{"formula": "Ca2WInO6", "sg": "Fm-3m, no. 225", "case": "at 6 GPa", "xc": "PBEsol", "volume [Å³ per atom]": 12.6}
{"formula": "C4H4S2", "sg": "P21", "xc": "rVV10", "calculated band gap [eV]": 1.68}
{"formula": "Rh4CuAl3", "sg": "Pmmm, no. 47", "case": "at 1.5 GPa", "xc": "r2SCAN", "density of states within about 0.2 eV of the Fermi level [states/eV per atom]": 0.404}
{"formula": "InAlP2", "sg": "P-4m2, no. 115", "case": "at 2 GPa", "xc": "SCAN", "electron effective mass [electron masses]": 0.35}
{"formula": "alpha-diplatinum silicide", "lab value": "formation enthalpy = -213 kJ/mol (298 K)", "xc": "TPSS", "remark": "doubtful: it includes the strain energy of another functional's geometry", "formation energy [eV per atom]": -0.67}
{"formula": "Sn2Cd3Se4Te", "sg": "Imm2, no. 44", "xc": "PBEsol", "volume [Å³ per atom]": 32.5}
{"formula": "YMn2SnSi", "sg": "I4mm, no. 107", "case": "uniaxial strain ∥ [110]: -1%", "xc": "PBEsol", "magnetic moment [μB per atom]": 0.00}
{"formula": "Co3Pd5", "sg": "P4/mmm, no. 123", "case": "+3% (001) biaxial strain, out-of-plane dimension fixed", "xc": "TM", "calculated band gap [eV]": 0.00}
{"formula": "titanium monoselenide", "sg": "Pnma, no. 62", "case": "uniaxial strain ∥ [001]: +1.6%", "xc": "TM", "density of states within about 0.2 eV of the Fermi level [states/eV per atom]": 0.570}
{"formula": "SnGe5Se6", "sg": "P2/m, no. 10", "xc": "PET-OMat-S (machine-learned potential)", "bulk modulus [GPa]": 54}
{"formula": "Fe2P-type Pt2Ge", "xc": "LDA", "density of states within about 0.2 eV of the Fermi level [states/eV per atom]": 0.223}
{"formula": "RbCuMnTe2", "sg": "I-4m2, no. 119", "xc": "HSE06", "volume [Å³ per atom]": 30.0}